Calculations on the O 1s core level of BrFeO₃Sr₂ [P4/nmm] with r²SCAN+U yield an EB measured from E_VBM of 528.04 eV.

Calculations on the Sn 3d core level of orthorhombic SrSnO3 [Pnma] (reference: white tin, in space group 141) with r²SCAN yield an EB measured from E_VBM of 484.26 eV, a core-level binding energy shift of -0.64 eV, an initial-state shift of -2.41 eV and a screening contribution to ΔEB of 1.77 eV.